DFT results

## ordered Hf0.2Ti0.8N (R-3m, #166), +1% biaxial strain in the (0001) plane
PET-OMAD-S (machine-learned potential) results
ΔE vs. the undeformed cell: 2.521 meV/atom
average in-plane stress (tensile positive): 4.053 GPa

## ordered Hf0.25Zr0.5Ti0.25O2 (P2, #3), +2.25% shear strain between [010] and [001]
GGA-PBEsol results
ΔE vs. the undeformed cell: 0.935 meV/atom
τ_shear: 0.990 GPa

## Al7As4Sb3 (R3m, #160), +1% biaxial strain in the (0001) plane
PET-OMAD-S (machine-learned potential) results
ΔE vs. the undeformed cell: 1.819 meV/atom
average in-plane stress (tensile positive): 1.142 GPa

## CsCl-type CsAu, +2.4% uniaxial strain along [001], other dimensions held
PBE+D4 results
ΔE vs. the undeformed cell: 1.530 meV/atom
uniaxial stress (tension positive): 0.495 GPa